First-principles data

According to the Boltzmann equation for a metal (on r2SCAN's electron-phonon coupling, with PBEsol's spin-orbit correction), Th2C2As (C2/m) (spin-orbit: if heavy) has a phonon-limited resistivity at 300 K in r2SCAN, with any correction for spin-orbit coupling of 38.34 μΩ cm, a phonon-limited resistivity at 300 K along the best direction in r2SCAN, with any correction for spin-orbit coupling of 18.67 μΩ cm, a ratio of the highest to the lowest resistivity by direction in r2SCAN, with any correction for spin-orbit coupling of 13.10, a mean free path of electrons at 300 K in r2SCAN, with any correction for spin-orbit coupling of 5.7 nm, a Drude lifetime of the electrons at 300 K in r2SCAN, with any correction for spin-orbit coupling of 9.6 fs and a resistivity at 300 K of a square wire 8 nm wide in r2SCAN, with any correction for spin-orbit coupling of 26.6 μΩ cm.

According to phonons alone in r2SCAN, at 300 K, monoclinic Nb5Ti (C2/m) (spin-orbit: if heavy) has a phonon-limited resistivity at 300 K in r2SCAN, with any correction for spin-orbit coupling of 62.23 μΩ cm and a mean free path of electrons at 300 K in r2SCAN, with any correction for spin-orbit coupling of 1.3 nm.

According to the Boltzmann equation for a metal (on r2SCAN's electron-phonon coupling, with PBEsol's spin-orbit correction), TaMo7 (C2/m) (spin-orbit: if heavy) has a phonon-limited resistivity at 300 K in r2SCAN, with any correction for spin-orbit coupling of 5.55 μΩ cm, a phonon-limited resistivity at 300 K along the best direction of 5.39 μΩ cm, a ratio of the highest to the lowest resistivity by direction of 1.08, a mean free path of electrons at 300 K in r2SCAN, with any correction for spin-orbit coupling of 15.7 nm, a Drude lifetime of the electrons at 300 K in r2SCAN, with any correction for spin-orbit coupling of 15.7 fs and a resistivity at 300 K of a square wire 8 nm wide in r2SCAN, with any correction for spin-orbit coupling of 12.2 μΩ cm.

According to phonons alone in r2SCAN, at 300 K, tetragonal RuMg2Y3 (P4/mmm) (spin-orbit: if heavy) has a phonon-limited resistivity at 300 K in r2SCAN, with any correction for spin-orbit coupling of 29.00 μΩ cm and a mean free path of electrons at 300 K in r2SCAN, with any correction for spin-orbit coupling of 8.7 nm.

According to the Boltzmann equation for a metal (on r2SCAN's electron-phonon coupling, with PBEsol's spin-orbit correction), orthorhombic AlW2B2 (Cmmm) (spin-orbit: if heavy) has a phonon-limited resistivity at 300 K in r2SCAN, with any correction for spin-orbit coupling of 14.52 μΩ cm, a phonon-limited resistivity at 300 K along the best direction of 7.21 μΩ cm, a ratio of the highest to the lowest resistivity by direction of 5.94, a mean free path of electrons at 300 K in r2SCAN, with any correction for spin-orbit coupling of 8.9 nm, a Drude lifetime of the electrons at 300 K in r2SCAN, with any correction for spin-orbit coupling of 13.5 fs and a resistivity at 300 K of a square wire 8 nm wide in r2SCAN, with any correction for spin-orbit coupling of 12.6 μΩ cm.

According to phonons alone in r2SCAN, at 300 K, trigonal Nb2ScC3 (P-3m1) (spin-orbit: if heavy) has a phonon-limited resistivity at 300 K in r2SCAN, with any correction for spin-orbit coupling of 35.95 μΩ cm and a mean free path of electrons at 300 K in r2SCAN, with any correction for spin-orbit coupling of 4.0 nm.

According to phonons alone in r2SCAN, at 300 K, monoclinic Ti2ScN2 (C2/m) (spin-orbit: if heavy) has a phonon-limited resistivity at 300 K in r2SCAN, with any correction for spin-orbit coupling of 38.60 μΩ cm and a mean free path of electrons at 300 K in r2SCAN, with any correction for spin-orbit coupling of 7.2 nm.

At the phonons alone in r2SCAN, at 300 K level, Zr4RhSi (I422) (spin-orbit: if heavy) shows a phonon-limited resistivity at 300 K in r2SCAN, with any correction for spin-orbit coupling of 92.66 μΩ cm and a mean free path of electrons at 300 K in r2SCAN, with any correction for spin-orbit coupling of 2.6 nm.